Simulation summary

At the r²SCAN level, the ScSi/InAlP2(001) contact shows an interfacial energy per unit area (γ_int) of -0.00832 J m⁻².
At the r²SCAN level, the PdCoO2/InP(001) contact shows an interfacial energy per unit area (γ_int) of -1.77 J m⁻².
At the r²SCAN level, Na on Si(110) shows an interfacial energy per unit area (γ_int) of 0.450 J m⁻².
According to r²SCAN, Sn on CdZnTe2(001) has an interfacial energy per unit area (γ_int) of 0.403 J m⁻².
At the r²SCAN level, the Mg/ZnSe(110) contact shows an interfacial energy per unit area (γ_int) of -1.07 J m⁻².
At the r²SCAN level, the ZrGe2/Si(110) contact shows an interfacial energy per unit area (γ_int) of 0.657 J m⁻².
At the r²SCAN level, the VSi2/BAs(001) contact shows an interfacial energy per unit area (γ_int) of 1.58 J m⁻².
According to r²SCAN, the LaSi2/InAlAs2(001) contact has an interfacial energy per unit area (γ_int) of -0.391 J m⁻².